{"compound": "amorphous Al2O3 on amorphous InGaZn4O7", "system": "O atom (bonded to 2 Al at 1.77 to 1.90 Å and 1 Ga at 1.86 Å; 0.4 Å into the amorphous Al2O3 from the interface) in a stack", "method": "HSE", "remark": "one small model of the interface", "intrinsic-atomic-orbital (IAO) charge of O (ground state) [e]": -0.86}